Simulation summary

cubic Er2CuAu (Fm-3m) by DFT (PBEsol) => magnetization M 1.25 Bohr magnetons per atom
rhombohedral RuCo3 (R-3m) by DFT (r2SCAN) => magnetization M 1.65 Bohr magnetons per atom
TaNb3Mn2 (Fmm2) by DFT (r2SCAN) => magnetization M 0.48 Bohr magnetons per atom
orthorhombic MgNiO2 (Pmmm), -4.5% uniaxial strain along [001] by DD-RSH-CAM => magnetization M 0.00 Bohr magnetons per atom
orthorhombic Mo2InGaO8 (Imm2) by DFT (LDA) => magnetization M 0.12 Bohr magnetons per atom
trigonal diiron silicide (Fe2Si) (P-3m1), +1% biaxial strain in the (0001) plane by TM => magnetization M 0.67 Bohr magnetons per atom
rhombohedral PbIrF6 (R-3) by hybrid DFT (HSE06) => magnetization M 0.12 Bohr magnetons per atom
tetragonal FePtSi2 (P4/mmm) by DFT (r2SCAN) => magnetization M 0.40 Bohr magnetons per atom